With DFT-PBEsol, we obtain for a single Mo adatom on one layer of pseudomorphic Ru on Cu(111) (remark: not checked against measurements; a lower route may have been missed; the adatom is partly embedded, or the surface buckles under it; the added element's arrangement is assumed) an activation energy for adatom hopping along the easiest direction of 0.618 eV. Calculations on a Mn adatom on Ru(0001) with RPBE (remark: the same calculation in r2SCAN+rVV10 missed its lab check on barriers) yield an activation energy for adatom hopping along the easiest direction of 0.157 eV.